{"compound": "intermetallic Y3Au2Zn3 (010) surface", "space_group": "Cmcm, #63", "system": "film thickness 10.3 Å", "method": "DFT-PBEsol", "WF [eV]": 3.2}
{"compound": "intermetallic LaRhPtAl2 (100) surface", "space_group": "P4/nmm, #129", "system": "film thickness 8.7 Å", "method": "r²SCAN+rVV10", "WF [eV]": 3.9}
{"compound": "Ta3NbC2N2 (11-20) surface", "space_group": "P-6m2, #187", "system": "film thickness 4.5 Å", "method": "N12", "WF [eV]": 3.8}
{"compound": "intermetallic Ti2Pt (100) surface", "space_group": "I4/mmm, #139", "system": "film thickness 11.0 Å", "method": "DFT-r2SCAN", "WF [eV]": 3.8}
{"compound": "Mg4IrCu2", "system": "(0001) film, about 14 Å thick (on the ordered crystal's own axes), with Cd for the outermost Mg", "method": "optB88-vdW", "WF [eV]": 4.1}
{"compound": "BaPbI (barium lead iodide)", "space_group": "R-3m, #166", "system": "2D sheet, 2-layer stack", "method": "MVS", "WF [eV]": 4.8}
{"compound": "intermetallic Ru3Ga2Al (100) surface", "space_group": "Cmmm, #65", "system": "film thickness 8.4 Å", "method": "r²SCAN+SOC", "WF [eV]": 4.7}
{"compound": "Al2Cu", "system": "(010) film, about 8 Å thick ({110} on the underlying cubic axes)", "method": "DFT-r2SCAN", "WF [eV]": 4.3}
{"compound": "MnHgSe2 (manganese mercury selenide)", "space_group": "R-3m, #166", "system": "(11-20) facet, film thickness 10.0 Å", "method": "DFT-PBEsol", "WF [eV]": 4.8}
{"compound": "UTcC2 (uranium technetium carbide)", "space_group": "Pnma, #62", "system": "(001) facet, film thickness 5.5 Å", "method": "DFT-HSE06", "WF [eV]": 4.9}
{"compound": "Y4N3", "space_group": "R-3m", "system": "(11-20) surface, 6.9 Å film", "method": "DFT-HSE06", "WF [eV]": 3.0}
{"compound": "intermetallic ScTa2Ru (010) surface", "space_group": "Immm, #71", "system": "film thickness 4.5 Å", "method": "DFT-HSE06", "WF [eV]": 4.2}